DFT results

Q: What does MACE-MPA-0 (machine-learned potential) give for Ti7Te (Fm-3m) (on the lattice of Zr7Te)?
A: The shear modulus (VRH average) is 8.82 GPa, the aggregate Young's modulus Y (VRH) is 21.75 GPa, the single-crystal elastic constant C11 is 17.19 GPa, the single-crystal elastic constant C12 is 11.74 GPa, the single-crystal elastic constant C44 is 18.31 GPa and the Poisson's ratio (Hill) is 0.233.

Q: What does PET-MAD-S 1.6+D3(BJ) (machine-learned potential) give for Se2Te (C2, monoclinic) (remark: doubtful: it relaxed to a cell whose proportions differ from the given one's by over 8%)?
A: The shear modulus (VRH average) is 9.14 GPa, the aggregate Young's modulus Y (VRH) is 23.36 GPa and the Poisson's ratio (Hill) is 0.278.